[LDA] antipolar orthorhombic (Pbca) HfO2 with Gd on 12.5% of the cation sites and compensating vacancies on 3.12% of the O sites, clamped to the polar phase's (001) plane at +2% biaxial strain, in its own lowest orientation, one quasi-random Hf28Gd4O62 cell (remark: not checked against measurements): pseudocubic short-axis length = 4.942 Å, b_pc (a_pc ≤ b_pc ≤ c_pc) = 5.124 Å, length of the longest pseudocubic cell edge = 5.302 Å
[HSE06] t-Hf0.25Zr0.75O2:Sr (P42/nmc) with 6.25% Sr on the cation sublattice and 3.12% charge-compensating V_O on the O sublattice, σ = 0, single SQS configuration, Zr23Hf7Sr2O62 (remark: not checked against measurements; the tetragonal cell is distorted, and is tetragonal only on average; nearer to cubic than to tetragonal): pseudocubic short-axis length = 5.124 Å, b_pc (a_pc ≤ b_pc ≤ c_pc) = 5.135 Å, length of the longest pseudocubic cell edge = 5.153 Å
[PBEsol] antipolar Pbca phase of ZrO2 with 3.12% of anion sites occupied by N and 1.56% of O sites left vacant for charge compensation, coherent with the polar phase's (111) plane at +2% biaxial strain, in its own energetically preferred orientation, Zr32O61N2 simulation cell (remark: not checked against measurements): pseudocubic short-axis length = 5.076 Å, b_pc (a_pc ≤ b_pc ≤ c_pc) = 5.135 Å, length of the longest pseudocubic cell edge = 5.283 Å
[PBEsol] P42/nmc tetragonal Hf0.5Zr0.5O2 containing 12.5% yttrium and 6.25% molybdenum on the metal sites, σ = 0, single SQS configuration, Hf13Zr13Y4Mo2O64 (remark: not checked against measurements; the tetragonal cell is distorted, and is tetragonal only on average): pseudocubic short-axis length = 5.089 Å, b_pc (a_pc ≤ b_pc ≤ c_pc) = 5.110 Å, length of the longest pseudocubic cell edge = 5.195 Å
[PBEsol] antipolar Pbca phase of Hf0.5Zr0.5O2 with 3.12% cation-site La and 1.56% anion-site H substitution, σ = 0, single SQS configuration, Zr16Hf15LaO63H (remark: not checked against measurements): pseudocubic short-axis length = 5.025 Å, b_pc (a_pc ≤ b_pc ≤ c_pc) = 5.077 Å, length of the longest pseudocubic cell edge = 5.242 Å
[PBEsol] Lu-doped polar orthorhombic ZrO2 (Pca2₁) with Lu on 6.25% of cation sites and charge-compensating vacancies on 1.56% of O sites, epitaxial constraint: polar phase (001), biaxial strain 0%, orientation of lowest energy for this phase, 1 SQS, Zr30Lu2O63 (remark: not checked against measurements): pseudocubic short-axis length = 5.061 Å, b_pc (a_pc ≤ b_pc ≤ c_pc) = 5.094 Å, length of the longest pseudocubic cell edge = 5.261 Å
[LDA] tetragonal HfO2 in P42/nmc with La at 3.12% and Y at 3.12% of the cation sites and O vacancies at 1.56% of the O sites for charge neutrality, σ = 0, single SQS configuration, Hf30LaYO63 (remark: not checked against measurements; the tetragonal cell is distorted, and is tetragonal only on average): pseudocubic short-axis length = 5.046 Å, b_pc (a_pc ≤ b_pc ≤ c_pc) = 5.047 Å, length of the longest pseudocubic cell edge = 5.108 Å
[r2SCAN] tetragonal (P42/nmc) HfO2 with Mg on 6.25% of the cation sites and Nb on 12.5% of the cation sites, stress-free, one quasi-random Hf26Nb4Mg2O64 cell (remark: not checked against measurements; the tetragonal cell is distorted, and is tetragonal only on average): pseudocubic short-axis length = 5.037 Å, b_pc (a_pc ≤ b_pc ≤ c_pc) = 5.060 Å, length of the longest pseudocubic cell edge = 5.207 Å
[HSE06] monoclinic (P21/c) ZrO2 with Y on 3.12% of the cation sites and H on 1.56% of the anion sites, stress-free, one quasi-random Zr31YO63H cell (remark: not checked against measurements): pseudocubic short-axis length = 5.159 Å, b_pc (a_pc ≤ b_pc ≤ c_pc) = 5.199 Å, length of the longest pseudocubic cell edge = 5.330 Å
[PBEsol] t-ZrO2:Al (P42/nmc) with 12.5% Al on the cation sublattice and 3.12% charge-compensating V_O on the O sublattice, epitaxial constraint: polar phase (111), biaxial strain -2%, orientation of lowest energy for this phase, 1 SQS, Zr28Al4O62 (remark: not checked against measurements; the tetragonal cell is distorted, and is tetragonal only on average): pseudocubic short-axis length = 5.027 Å, b_pc (a_pc ≤ b_pc ≤ c_pc) = 5.065 Å, length of the longest pseudocubic cell edge = 5.142 Å
[PBEsol] Y-doped polar orthorhombic HfO2 (Pca2₁) with Y on 6.25% of cation sites and charge-compensating vacancies on 1.56% of O sites, epitaxial constraint: polar phase (001), biaxial strain +2%, orientation of lowest energy for this phase, 1 SQS, Hf30Y2O63 (remark: not checked against measurements): pseudocubic short-axis length = 4.975 Å, b_pc (a_pc ≤ b_pc ≤ c_pc) = 5.134 Å, length of the longest pseudocubic cell edge = 5.346 Å
[PBEsol] monoclinic (P21/c) HfO2 with Nd on 6.25% of the cation sites and compensating vacancies on 1.56% of the O sites, clamped to the polar phase's (001) plane at 0% biaxial strain, in its own lowest orientation, one quasi-random Hf30Nd2O63 cell (remark: not checked against measurements): pseudocubic short-axis length = 5.041 Å, b_pc (a_pc ≤ b_pc ≤ c_pc) = 5.254 Å, length of the longest pseudocubic cell edge = 5.280 Å
[PBEsol] Pbcn-phase Hf0.5Zr0.5O2 with Sr and Ta substituting 3.12% and 6.25% of the cations, respectively, σ = 0, single SQS configuration, Zr15Hf14Ta2SrO64 (remark: not checked against measurements): pseudocubic short-axis length = 4.953 Å, b_pc (a_pc ≤ b_pc ≤ c_pc) = 5.202 Å, length of the longest pseudocubic cell edge = 5.696 Å
[PBEsol] antipolar Pbca-ZrO2 with 3.12% of the host cations replaced by aluminum and 3.12% by vanadium, σ = 0, single SQS configuration, Zr30AlVO64 (remark: not checked against measurements): pseudocubic short-axis length = 5.004 Å, b_pc (a_pc ≤ b_pc ≤ c_pc) = 5.055 Å, length of the longest pseudocubic cell edge = 5.221 Å
[LDA] polar orthorhombic (Pca21) Hf0.5Zr0.5O2 with uncompensated vacancies on 3.12% of the O sites, clamped to the polar phase's (001) plane at -2% biaxial strain, in its own lowest orientation, one quasi-random Hf16Zr16O62 cell (remark: not checked against measurements): pseudocubic short-axis length = 4.898 Å, b_pc (a_pc ≤ b_pc ≤ c_pc) = 5.091 Å, length of the longest pseudocubic cell edge = 5.207 Å
[LDA] antipolar Pbca phase of Hf0.5Zr0.5O2 with 3.12% cation-site Al and 1.56% anion-site H substitution, σ = 0, single SQS configuration, Zr16Hf15AlO63H (remark: not checked against measurements): pseudocubic short-axis length = 4.959 Å, b_pc (a_pc ≤ b_pc ≤ c_pc) = 5.000 Å, length of the longest pseudocubic cell edge = 5.179 Å